RPBE ΔSCF on r²SCAN+rVV10 geometries gives a surface Pt atom (bonded to 9 Pt, and to Mo of the adsorbate; 0.1 Å above the adsorbate-free surface's top heavy atom) beside the adsorbed product of the step MoOCl4 → MoOCl3* + Cl* on pristine Pt(111) (coverage 0.94 per nm²) (remark: its lab check passed, but had no case like this; the program warned about the relaxation's electronic state; the product may have lower forms) a core-level Pt 4f7/2 binding energy (from the Fermi level, calibrated to one measured line) of 71.45 eV and a core-level Pt 4f7/2 binding-energy shift (relative to the substrate's own line) of 0.39 eV.